Calculated properties

Calculations on Ba8Nb7O24 [P3m1] with r2SCAN (remark: the magnetic order is undecided) yield a largest atom-resolved magnetic moment of 0.10 Bohr magnetons, a J_s of 0.01 T and a magnitude of the spin polarization at the Fermi level of 16 %.